Computed values

orthorhombic BeHF (space group No. 24) (biaxial ε∥ = -3%, (100) plane) was studied in GGA-PBEsol, where its strain energy equals 3.782 meV atom⁻¹ and its mean biaxial stress (tension positive) equals -2.005 GPa. trigonal bismuth oxysulfide (space group No. 164) (biaxial ε∥ = +1%, (0001) plane) was studied in r²SCAN, where its strain energy equals 1.496 meV atom⁻¹ and its mean biaxial stress (tension positive) equals 1.435 GPa. Within GGA-PBEsol, monoclinic In5GaAsPSb4 (space group No. 8) (uniaxial strain ∥ [100]: -0.5%) is found to have a strain energy of 0.112 meV atom⁻¹ and a uniaxial tensile stress (negative in compression) of -0.230 GPa. hexagonal graphite (carbon) (uniaxial ε_[1-100] = +2%, ε⊥ = 0) was studied in GFN1-xTB (tight binding), where its strain energy equals 12.02 meV atom⁻¹ and its uniaxial tensile stress (negative in compression) equals 22.12 GPa. Within LDA, monoclinic Bi4SOSe2Cl4 (space group No. 8) (uniaxial ε_[001] = +4.5%, ε⊥ = 0) is found to have a strain energy of 6.481 meV atom⁻¹ and a uniaxial tensile stress (negative in compression) of 1.660 GPa. Within r²SCAN, B3 magnesium telluride (biaxial ε∥ = +0.8%, (001) plane) is found to have a strain energy of 0.551 meV atom⁻¹ and a mean biaxial stress (tension positive) of 0.311 GPa. trigonal YScAlN3 (space group No. 156) (uniaxial strain ∥ [1-100]: -0.8%) was studied in GGA-PBEsol, where its strain energy equals 0.709 meV atom⁻¹ and its uniaxial tensile stress (negative in compression) equals -2.402 GPa. monoclinic Be2ZnSe3 (space group No. 9) (ε_biax = +3.6% in the (001) plane, all other strains zero) was studied in r²SCAN, where its strain energy equals 26.49 meV atom⁻¹ and its mean biaxial stress (tension positive) equals 5.745 GPa. monoclinic NaAl2S3I (space group No. 8) (biaxial ε∥ = -1.5%, (001) plane) was studied in mBEEF (remark: doubtful: the cell may not be fully relaxed), where its strain energy equals 3.112 meV atom⁻¹ and its mean biaxial stress (tension positive) equals -0.939 GPa. Within r²SCAN, cubic MgTiIrGa (space group No. 216) (uniaxial strain ∥ [111]: +1%) is found to have a strain energy of 1.187 meV atom⁻¹ and a uniaxial tensile stress (negative in compression) of 2.683 GPa. Within MACE-MPA-0 (machine-learned potential), cubic Fe3Ge (space group No. 225) (uniaxial ε_[111] = +2.4%, ε⊥ = 0) is found to have a strain energy of 6.847 meV atom⁻¹ and a uniaxial tensile stress (negative in compression) of 7.341 GPa. tetragonal Mg2AgAlSe4 (space group No. 121) (ε_biax = +2.4% in the (001) plane, all other strains zero) was studied in TPSS, where its strain energy equals 9.410 meV atom⁻¹ and its mean biaxial stress (tension positive) equals 2.321 GPa. Within rigid-ion Morse (force field), tetragonal TiGeO4 (space group No. 119) (biaxial ε∥ = -1.2%, (110) plane) is found to have a strain energy of 3.528 meV atom⁻¹ and a mean biaxial stress (tension positive) of -4.425 GPa. rhombohedral Ba2IrCu (space group No. 160) (biaxial ε∥ = +1.5%, (0001) plane) was studied in PET-OMAD-S (machine-learned potential), where its strain energy equals 4.064 meV atom⁻¹ and its mean biaxial stress (tension positive) equals 1.219 GPa. Within r²SCAN, trigonal Al3PAsSb (space group No. 156) (biaxial ε∥ = +0.8%, (11-20) plane) is found to have a strain energy of 1.456 meV atom⁻¹ and a mean biaxial stress (tension positive) of 1.205 GPa. tetragonal MgZnTe2 (space group No. 115) (uniaxial strain ∥ [001]: +1.2%) was studied in GGA-PBEsol, where its strain energy equals 0.422 meV atom⁻¹ and its uniaxial tensile stress (negative in compression) equals 0.391 GPa. Within PET-MAD-S 1.6 (machine-learned potential), monoclinic Ti2TaMoNb2C6 (space group No. 5) (biaxial ε∥ = -0.5%, (001) plane) is found to have a strain energy of 0.690 meV atom⁻¹ and a mean biaxial stress (tension positive) of -2.163 GPa. Within GGA-PBEsol, hexagonal LuCuO2 (space group No. 194) (biaxial ε∥ = -0.5%, (10-10) plane) is found to have a strain energy of 0.646 meV atom⁻¹ and a mean biaxial stress (tension positive) of -1.455 GPa. trigonal MgLaCuP2 (space group No. 156) (biaxial ε∥ = -2.4%, (11-20) plane) was studied in PBEsol+D3(BJ), where its strain energy equals 12.91 meV atom⁻¹ and its mean biaxial stress (tension positive) equals -4.518 GPa. Within PET-OMAD-S (machine-learned potential), monoclinic BiTeS (space group No. 12) (uniaxial strain ∥ [010]: +3.6%) is found to have a strain energy of 5.153 meV atom⁻¹ and a uniaxial tensile stress (negative in compression) of 1.479 GPa. tetragonal Cu2InGaS4 (space group No. 82) (uniaxial strain ∥ [110]: -1.5%) was studied in r²SCAN, where its strain energy equals 1.237 meV atom⁻¹ and its uniaxial tensile stress (negative in compression) equals -1.339 GPa. orthorhombic boron nitride (space group No. 42) (+2.25% [001]/[100] shear strain) was studied in r2SCAN+rVV10, where its strain energy equals 5.089 meV atom⁻¹ and its τ_shear equals 8.128 GPa. Ca2N2F (space group C2/c) (+1% biaxial strain in the (001) plane) was studied in PET-OMat-S (machine-learned potential), where its strain energy equals 1.045 meV atom⁻¹ and its mean biaxial stress (tension positive) equals 1.087 GPa. orthorhombic B4P3N (space group No. 44) (biaxial ε∥ = +1%, (010) plane) was studied in LDA, where its strain energy equals 5.122 meV atom⁻¹ and its mean biaxial stress (tension positive) equals 5.889 GPa. tetragonal SrCu2O2 (space group No. 141) (uniaxial strain ∥ [001]: +1%) was studied in PBEsol+D3, where its strain energy equals 0.715 meV atom⁻¹ and its uniaxial tensile stress (negative in compression) equals 1.614 GPa. thortveitite (scandium disilicate) (space group No. 12) (ε_biax = +3% in the (100) plane, all other strains zero) was studied in GGA-PBEsol, where its strain energy equals 22.22 meV atom⁻¹ and its mean biaxial stress (tension positive) equals 9.845 GPa. Within BKS (force field), β-cristobalite silicon dioxide (space group No. 122) (uniaxial strain ∥ [110]: +1%) (remark: doubtful) is found to have a strain energy of 0.419 meV atom⁻¹ and a uniaxial tensile stress (negative in compression) of 0.823 GPa. trigonal In3BN3P (space group No. 156) (biaxial ε∥ = +2%, (11-20) plane) was studied in r2SCAN+SOC, where its strain energy equals 10.34 meV atom⁻¹ and its mean biaxial stress (tension positive) equals 5.530 GPa. trigonal YAgSeS (space group No. 156) (biaxial ε∥ = +0.5%, (0001) plane) was studied in MS-B86bl, where its strain energy equals 0.317 meV atom⁻¹ and its mean biaxial stress (tension positive) equals 0.494 GPa. tetragonal AgCuIn2Se4 (space group No. 82) (+1.5% [001]/[100] shear strain) was studied in r²SCAN, where its strain energy equals 0.463 meV atom⁻¹ and its τ_shear equals 0.379 GPa. cubic NbCoNiAl (space group No. 216) (uniaxial ε_[111] = +2%, ε⊥ = 0) was studied in SevenNet-l3i5 (machine-learned potential), where its strain energy equals 1.115 meV atom⁻¹ and its uniaxial tensile stress (negative in compression) equals 2.906 GPa. gurimite (barium orthovanadate) (ε_biax = -1.5% in the (0001) plane, all other strains zero) was studied in r2SCAN+SOC, where its strain energy equals 3.875 meV atom⁻¹ and its mean biaxial stress (tension positive) equals -2.706 GPa.